Simulation summary

When lead hafnium titanium oxide (Pb5Hf3Ti2O15) (space group R3m, no. 160) is calculated with GGA-PBEsol, the volume per atom is 13.4 A^3/atom. We ran HSE06 on the Ta-Fe-Cu compound Ta2FeCu (space group P4/mmm, no. 123) and found that its density of states within about 0.2 eV of the Fermi energy is 0.667 states/eV per atom, its spin polarization P close to the Fermi level is 18.87 % and its maximum local spin moment is 2.332 μ_B. When the Ba-Ir-Al-Tl compound Ba2Ir2Al7Tl (space group P2/m, no. 10) is calculated with r²SCAN+D3(BJ) (remark: doubtful), the density of states within about 0.4 eV of the Fermi energy is 0.312 states/eV per atom. We ran PET-MAD-S 1.6 (machine-learned potential) on Ga6AsSb5 (space group C222, no. 21) and found that its isotropic shear modulus μ (Hill approximation) is 31.34 GPa, its Hill Young's modulus E_H is 78.03 GPa, its Poisson's ratio ν_H in the Hill approximation is 0.245, its hardness (Vickers, empirical estimate) is 4.732 GPa, its longitudinal acoustic velocity (polycrystalline average) is 4.114 km/s and its isotropic aggregate V_S is 2.391 km/s. We ran rigid-ion Morse (force field) on magnesium manganese oxide (Mg7MnO8) (space group P4/mmm, no. 123) and found that its elastic modulus C44 is 100.5 GPa, its Poisson's ratio ν_H in the Hill approximation is 0.250, its longitudinal acoustic velocity (polycrystalline average) is 8.789 km/s, its isotropic aggregate V_S is 5.073 km/s and its Debye temperature from elastic constants is 786.2 K. We ran MACE-MPA-0 (machine-learned potential) on zirconium tin nitride (Zr6Sn3N2) (space group C2/m, no. 12) and found that its enthalpy of formation is -0.89 eV atom⁻¹. When the Ti-Au-In compound Ti3AuIn2 (space group P4/mmm, no. 123) is calculated with MACE-MPA-0 (machine-learned potential), the elastic modulus C44 is 73.02 GPa, the Poisson's ratio ν_H in the Hill approximation is 0.301, the longitudinal acoustic velocity (polycrystalline average) is 4.360 km/s, the isotropic aggregate V_S is 2.327 km/s and the Debye temperature from elastic constants is 292.9 K. We ran MACE-MPA-0 (machine-learned potential) on barium lanthanum silver sulfide (BaLaAgS3) (space group Cmcm, no. 63) and found that its volume per atom is 26.7 A^3/atom. We ran r²SCAN on Ba2Os2O7 (space group Fd-3m) and found that its volume per atom is 14.0 A^3/atom. When Cs3ScF6 (space group Fm-3m) (on the lattice of Rb3ScF6) is calculated with HSE06, the mean nearest-neighbour distance is 2.325 angstrom and the mean radius of the first coordination shell around the cesium site is 3.188 angstrom. When calcium lanthanum gold silicide (CaLa3Au2Si2) (space group P1, no. 1) is calculated with r²SCAN, the enthalpy of formation is -0.78 eV atom⁻¹. When tantalum molybdenum nitride (Ta3MoN2) (space group P-3m1, no. 164) (P-3m1-type order, 12% pairs of dissimilar atoms) is calculated with r²SCAN, the volume per atom is 13.1 A^3/atom. We ran GGA-PBEsol on vanadium niobium germanide (V2Nb2Ge3) (space group R-3m, no. 166) and found that its volume per atom is 16.1 A^3/atom. When the Y-Ni compound Y2Ni3 (space group Cmce, no. 64) (at the lattice parameters of Sc2Ni3) is calculated with GGA-PBEsol, the bulk modulus is 187 GPa. When lutetium zinc silicide (Lu2Zn3Si) (space group Fmmm, no. 69) is calculated with HSE06, the theoretical bandgap energy is 0.00 eV. We ran r²SCAN on Sn3Hf3C4Ge2 (space group Pmm2, no. 25) and found that its enthalpy of formation is 0.12 eV atom⁻¹.